{"compound": "β-Ga2O3", "space_group": "C2/m", "system": "S on O's site next to interstitial Ga, charge +3, on the Ga site with 4 O at 1.84 to 1.87 Å and the O site with 3 Ga at 1.84 to 1.94 Å, atom: S with 4 Ga at 2.22 to 2.59 Å and 4 O at 2.85 to 2.87 Å, part of the defect", "method": "r2SCAN", "ground-state partial charge on sulfur from Bader analysis [e]": -0.97}
{"compound": "bare TiN(100)", "system": "S atom (in FS; bonded to F, and to 2 Ti of the surface) of reacted SF4 (split into FS (on Ti) and 3 × F (on Ti)), coverage 0.86 per nm²", "method": "r2SCAN on r2SCAN+rVV10 geometries", "remark": "other products may be lower", "Bader effective charge of sulfur in the ground state [e]": 0.12, "Bader charge on core-ionised S, counting the hole's positive charge [e]": 0.14, "Bader electron gain ΔN of the adsorbate in response to core ionization (overestimates the transferred charge)": 0.84}